Formula & Symmetry & Case & lab value & Theory & Result \\
\hline
Zr$_{16}$HfPb$_{15}$O$_{48}$ & Cm & - & - & r2SCAN meta-GGA & ρ 7.97 g cm⁻³; cohesive energy 6.17 eV atom⁻¹; N(E$_{F}$) 0.07 per eV per atom \\
Zr5Ge4 & P63/mcm & - & - & r2SCAN meta-GGA & ρ 7.22 g cm⁻³; ΔE vs. competing phases 36 meV per atom; cohesive energy 5.77 eV atom⁻¹; N(E$_{F}$) 0.42 per eV per atom \\
NbBiBa$_{2}$O$_{6}$ & R$\bar{3}$ & - & - & r2SCAN meta-GGA & ρ 7.07 g cm⁻³; ΔE vs. competing phases 21 meV per atom; cohesive energy 5.66 eV atom⁻¹ \\
2H-BaNiO3 & P63/mmc & - & - & r²SCAN+rVV10 & ρ 6.23 g cm⁻³; ΔE vs. competing phases -111 meV per atom; cohesive energy 5.14 eV atom⁻¹ \\
DyPdCu$_4$ & F$\bar{4}$3m & - & - & r2SCAN meta-GGA & ρ 10.15 g cm⁻³; ΔE vs. competing phases -30 meV per atom; N(E$_{F}$) 0.62 per eV per atom \\
Sr16Ni15MnO48 & Cm & - & - & r²SCAN+U & ρ 5.34 g cm⁻³; ΔE vs. competing phases 2 meV per atom \\
MgBaLi$_{3}$ & Cmcm & - & - & r²SCAN+rVV10 & ρ 2.03 g cm⁻³; ΔE vs. competing phases 32 meV per atom; cohesive energy 1.78 eV atom⁻¹; N(E$_{F}$) 0.68 per eV per atom \\
Li2Mg6Cu & P-62m & - & - & r2SCAN meta-GGA & ρ 2.07 g cm⁻³; ΔE vs. competing phases 45 meV per atom; cohesive energy 1.95 eV atom⁻¹; N(E$_{F}$) 0.41 per eV per atom \\
HfSiS & P4/nmm & - & - & r2SCAN meta-GGA & ρ 7.94 g cm⁻³; ΔE vs. competing phases -74 meV per atom; cohesive energy 5.92 eV atom⁻¹; N(E$_{F}$) 0.12 per eV per atom \\
α-Sr$_{2}$GeN$_{2}$ & - & spin-paired calculation & - & r2SCAN meta-GGA & ρ 4.91 g cm⁻³; cohesive energy 4.23 eV atom⁻¹; N(E$_{F}$) 0.032 per eV per atom \\
Mg$_{2}$B$_{2}$O$_{5}$ & P$\bar{1}$ & - & density = 2.92 g/cm³ (triclinic) & r2SCAN meta-GGA & ρ 2.92 g cm⁻³; ΔE vs. competing phases -17 meV per atom; cohesive energy 6.18 eV atom⁻¹ \\
MnCoGe4 & I4/m & - & - & r2SCAN meta-GGA & ρ 7.40 g cm⁻³; ΔE vs. competing phases 163 meV per atom; cohesive energy 3.87 eV atom⁻¹; N(E$_{F}$) 0.23 per eV per atom \\
La16CoO16Se3S8 & Cm & - & - & r2SCAN meta-GGA & ρ 5.60 g cm⁻³; ΔE vs. competing phases 94 meV per atom; cohesive energy 6.36 eV atom⁻¹ \\
Al$_{6}$CoGe$_{2}$ & P$\bar{6}$2m & - & - & r2SCAN meta-GGA & ρ 4.29 g cm⁻³; ΔE vs. competing phases 65 meV per atom; cohesive energy 3.89 eV atom⁻¹; N(E$_{F}$) 0.17 per eV per atom \\
AlKO$_{2}$ & Fd$\bar{3}$m & - & - & r2SCAN meta-GGA & ρ 2.56 g cm⁻³; ΔE vs. competing phases 80 meV per atom; cohesive energy 5.26 eV atom⁻¹ \\
Mo$_{15}$Zr$_{8}$TeO$_{64}$ & Cm & - & - & rev-vdW-DF2 & ρ 4.14 g cm⁻³; ΔE vs. competing phases 24 meV per atom \\